1. pristine monoclinic HfO₂(1̄11), surface Hf atom (bonded to 6 O and H; 1.4 Å below the adsorbate-free surface's top heavy atom) beside intact adsorbed SiHMe3, coverage 0.76 per nm²: r2SCAN ΔSCF on r2SCAN+rVV10 geometries (remark: its lab check passed, but had no case like this; less sure for a transition metal in a compound) core-level Hf 4f7/2 binding-energy shift (relative to the substrate's own line) 0.05 eV, initial-state part of the Hf 4f7/2 shift (relative to the substrate's own line) 0.02 eV, final-state (screening) part of the Hf 4f7/2 shift (relative to the substrate's own line) 0.03 eV